compound & space group & theory & m$_h$* (harmonic average over directions) [m₀] \\
\hline
ordered Sc$_{0.5}$Al$_{0.5}$N & R-3m & rev-vdW-DF2 & 0.482 \\